Sr<sub>3</sub>CaCu<sub>4</sub>O<sub>8</sub> (#47) by DFT (r2SCAN) -> magnetization M 0.00 μB/atom
ScTi<sub>2</sub>Al (#63) by DFT (r2SCAN) -> magnetization M 0.00 μB/atom
RuBr<sub>2</sub>Cl<sub>2</sub> (#65) by r2SCAN+rVV10 -> magnetization M 0.00 μB/atom
KBeTiS3 (Cmcm) by DFT (r2SCAN) -> magnetization M 0.17 μB/atom
Cr<sub>4</sub>TiSe<sub>8</sub> (#164) by DFT (r2SCAN) -> magnetization M 0.92 μB/atom
La<sub>2</sub>GaAl (#11) by DFT (r2SCAN) -> magnetization M 0.09 μB/atom
LaRh<sub>2</sub>AsP (#129) by DFT (r2SCAN) -> magnetization M 0.08 μB/atom
Fe<sub>2</sub>Ni<sub>2</sub>Pd<sub>2</sub>Pt (#12) by DFT (r2SCAN) -> magnetization M 1.28 μB/atom
Ta5Cr4Al (P4/mmm) by DFT (r2SCAN) -> magnetization M 0.00 μB/atom
Y<sub>3</sub>Mg<sub>2</sub> (#123) by DFT (r2SCAN) -> magnetization M 0.00 μB/atom
LaSc<sub>2</sub>Au<sub>3</sub> (#123) by DFT (r2SCAN) -> magnetization M 0.02 μB/atom
NaCaTiCl<sub>6</sub> (#15) by r2SCAN+U+rVV10 -> magnetization M 0.11 μB/atom
Na3Ag3CuF8 (C2/m) by DFT (r2SCAN) -> magnetization M 0.07 μB/atom
Ca<sub>2</sub>Co<sub>4</sub>Ge<sub>3</sub>P (#99) by DFT (r2SCAN) -> magnetization M 0.10 μB/atom
FeRh3Pt12 (P4/mmm) by DFT (r2SCAN) -> magnetization M 0.64 μB/atom
Ca<sub>17</sub>Mg<sub>11</sub>Al (#8) by DFT (r2SCAN) -> magnetization M 0.01 μB/atom